Computed values

Within PBEsol on HSE06 geometries, the model's 70 O atoms bonded to two Ge in the amorphous GeO2 in a stack of (110)Ge/GeO2 structure (remark: atoms' shifts narrowly missed their lab check; one small model of the interface) is found to have an average initial-state binding-energy shift ΔE_B of the O 1s level from its mean in the interior of the amorphous GeO2 of 0.01 eV, a lowest value of the initial-state O 1s core-level shift (CLS) with the mean line inside the a-GeO2 layer taken as zero of -0.24 eV and a highest initial-state O 1s binding energy shift with respect to the average inside the a-GeO2 of 0.33 eV.
Within DFT (r2SCAN), the 10 O atoms (those within 4 Å of the defect) at an O vacancy (charge 0; the missing O was bonded to 1 Ga and 2 Zn; nearest metals Zn at 1.8 Å, Zn at 2.4 Å, Ga at 3.5 Å, Zn at 3.6 Å and Zn at 3.6 Å) in InGaZnO4 in the amorphous state (remark: not checked against measurements; a learned potential made the glass; it may ionize in a larger cell; includes a lasting rearrangement of the glass) is found to have an average initial-state O 1s BE shift vs. the same atoms in the defect-free cell of -0.17 eV.
The 13 O atoms (those within 4 Å of the defect) at an O vacancy (charge 0; the missing O was bonded to 3 In; nearest metals In at 1.7 Å, In at 1.8 Å, In at 2.8 Å, In at 3.3 Å and In at 3.7 Å) in amorphous indium zinc oxide with an atomic In:Zn ratio of 2:1 was studied in DFT (r2SCAN) (remark: not checked against measurements; a learned potential made the glass), where its average initial-state O 1s BE shift vs. the same atoms in the defect-free cell equals -0.05 eV.
Within DFT (r2SCAN), the 19 non-hydroxyl O atoms (those within 4 Å of the defect) at an O vacancy holding two H (charge +2; as one H on metal and a hydroxyl; the missing O was bonded to 2 In and 2 Zn; nearest metals In at 2.2 Å, In at 2.6 Å, Zn at 2.7 Å, Zn at 3.0 Å and In at 3.8 Å) in In-Ga-Zn oxide (amorphous, 2:1:2 metal atomic ratio) (remark: not checked against measurements; a learned potential made the glass; the structure isn't a minimum in HSE06; without the cell's charged background, about 0.2 eV higher per unit of positive charge) is found to have an average initial-state O 1s BE shift vs. the same atoms in the defect-free cell of 0.09 eV.
The model's 2 O atoms bonded to three Zn and one Ga in the amorphous InGaZnO4 in a stack of SiO2 on InGaZnO4 (both amorphous) was studied in PBEsol on HSE06 geometries (remark: atoms' shifts narrowly missed their lab check; one small model of the interface), where its average initial-state binding-energy shift ΔE_B of the O 1s level from its mean in the interior of the amorphous InGaZnO4 equals 0.28 eV, its lowest value of the initial-state O 1s core-level shift (CLS) with the mean line inside the a-InGaZnO4 layer taken as zero equals 0.15 eV and its highest initial-state O 1s binding energy shift with respect to the average inside the a-InGaZnO4 equals 0.42 eV.
Within DFT (r2SCAN), the 13 O atoms (those within 4 Å of the defect) at an O vacancy (charge +2; the missing O was bonded to 1 Ga and 3 Zn; nearest metals Zn at 2.2 Å, Zn at 2.4 Å, Ga at 2.4 Å, Zn at 2.6 Å and Ga at 3.1 Å) in In-Ga-Zn oxide (amorphous, 1:1:4 metal atomic ratio) (remark: not checked against measurements; a learned potential made the glass; without the cell's charged background, about 0.2 eV higher per unit of positive charge) is found to have an average initial-state O 1s BE shift vs. the same atoms in the defect-free cell of 0.14 eV.
The 12 O atoms (those within 4 Å of the defect) at an O vacancy (charge 0; the missing O was bonded to 4 Zn; nearest metals Zn at 1.6 Å, Zn at 1.7 Å, Zn at 1.8 Å, Zn at 1.9 Å and Zn at 2.7 Å) in In-Ga-Zn oxide (amorphous, 1:3:6 metal atomic ratio) was studied in DFT (r2SCAN) (remark: not checked against measurements; a learned potential made the glass), where its average initial-state O 1s BE shift vs. the same atoms in the defect-free cell equals 0.04 eV.
The 11 non-hydroxyl O atoms (those within 4 Å of the defect) at interstitial H (charge -1; as a hydroxyl; nearest metals Zn at 2.5 Å, In at 2.7 Å, In at 2.7 Å, In at 2.9 Å and Ga at 3.1 Å) in In-Ga-Zn oxide (amorphous, 4:2:3 metal atomic ratio) was studied in DFT (r2SCAN) (remark: not checked against measurements; a learned potential made the glass; it may ionize in a larger cell; metals trap two of the electrons, and in HSE06 such forms are almost never as stable as charge +1; without the cell's charged background, about 0.2 eV higher per unit of positive charge), where its average initial-state O 1s BE shift vs. the same atoms in the defect-free cell equals -0.03 eV.
The 11 O atoms (those within 4 Å of the defect) at an O vacancy holding one H (charge -1; as H on metal; the missing O was bonded to 3 In and 1 Zn; nearest metals Zn at 1.9 Å, In at 2.2 Å, In at 2.6 Å, In at 3.1 Å and Zn at 3.7 Å) in In-Ga-Zn oxide (amorphous, 1:1:2 metal atomic ratio) was studied in DFT (r2SCAN) (remark: not checked against measurements; a learned potential made the glass; metals trap two of the electrons, and in HSE06 such forms are almost never as stable as charge +1; includes a lasting rearrangement of the glass; without the cell's charged background, about 0.2 eV higher per unit of positive charge), where its average initial-state O 1s BE shift vs. the same atoms in the defect-free cell equals -0.14 eV.
Within DFT (r2SCAN), the 10 O atoms (those within 4 Å of the defect) at an O vacancy (charge +2; the missing O was bonded to 3 In and 1 Zn; nearest metals In at 2.1 Å, In at 2.4 Å, Zn at 2.5 Å, In at 2.8 Å and Zn at 3.1 Å) in amorphous In-Ga-Zn oxide (In:Ga:Zn = 2:1:1) (remark: not checked against measurements; a learned potential made the glass; includes a lasting rearrangement of the glass; without the cell's charged background, about 0.2 eV higher per unit of positive charge) is found to have an average initial-state O 1s BE shift vs. the same atoms in the defect-free cell of -0.04 eV.
The 11 non-hydroxyl O atoms (those within 4 Å of the defect) at interstitial H (charge +1; as a hydroxyl; nearest metals Ga at 2.4 Å, In at 2.7 Å, Ga at 3.0 Å, Ga at 3.0 Å and In at 3.1 Å) in amorphous In-Ga oxide (In:Ga = 1:1) was studied in DFT (r2SCAN) (remark: not checked against measurements; a learned potential made the glass; without the cell's charged background, about 0.2 eV higher per unit of positive charge), where its average initial-state O 1s BE shift vs. the same atoms in the defect-free cell equals 0.14 eV.
Within DFT (r2SCAN), the 12 O atoms (those within 4 Å of the defect) at interstitial H (charge -1; as H on metal; nearest metals Ga at 1.5 Å, Ga at 2.8 Å, Ga at 3.1 Å, Ga at 3.3 Å and In at 3.4 Å) in amorphous indium gallium oxide with an atomic In:Ga ratio of 1:5 (remark: not checked against measurements; a learned potential made the glass; usually not the lowest form at this charge; without the cell's charged background, about 0.2 eV higher per unit of positive charge) is found to have an average initial-state O 1s BE shift vs. the same atoms in the defect-free cell of -0.13 eV.